- Ir1 Se1 Si1(010) surface (space group P2_1/c), top layer Si, then Se: DFT-r2SCAN filled surface-state level above E_v 0.47 eV, energy of the lowest unoccupied surface state below the CBM 0.27 eV, scalar surface stress ½ Tr f (positive if tensile) 0.0 N/m
- ilmenite-type manganese metastannate(01-12) surface, top layer O, then O and Mn: r2SCAN+U filled surface-state level above E_v 0.34 eV, scalar surface stress ½ Tr f (positive if tensile) 0.4 N/m
- Ni1 O6 Sr2 Te1(111) surface (space group Fm-3m), top layer a half layer of Ni, then SrO3: r2SCAN+U filled surface-state level above E_v 0.17 eV, scalar surface stress ½ Tr f (positive if tensile) -0.8 N/m
- B2 Cr1 Ga1 O6(01-12) surface (space group R-3), top layer a half layer of O, then a half layer of B2O2, a half layer of O and GaCr: r2SCAN+U filled surface-state level above E_v 0.82 eV, energy of the lowest unoccupied surface state below the CBM 0.10 eV, scalar surface stress ½ Tr f (positive if tensile) 2.0 N/m
- trirutile Ta2VO6(110) surface, top layer 2 O, then O: r2SCAN+U filled surface-state level above E_v 0.55 eV, scalar surface stress ½ Tr f (positive if tensile) 0.5 N/m
- Ni1 O6 Sn1 Te1(10-10) surface (space group P-31c), top layer NiO2 (out of NiTeO4), then TeO2 (out of NiTeO4) and Sn2O4: r2SCAN+U filled surface-state level above E_v 0.57 eV, scalar surface stress ½ Tr f (positive if tensile) 0.4 N/m
- F2 Mn1 Ni1 O2(100) surface (space group P2/c), top layer a half layer of F, then a half layer of Ni, a half layer of F and O: r2SCAN+U filled surface-state level above E_v 0.17 eV, energy of the lowest unoccupied surface state below the CBM 0.17 eV, scalar surface stress ½ Tr f (positive if tensile) -0.9 N/m
- Nd4 O7 Pd1(114) surface (space group P-1), top layer O, then Nd4PdO5: DFT-r2SCAN (remark: 4f levels left out) filled surface-state level above E_v 0.46 eV, energy of the lowest unoccupied surface state below the CBM 0.17 eV, scalar surface stress ½ Tr f (positive if tensile) 1.3 N/m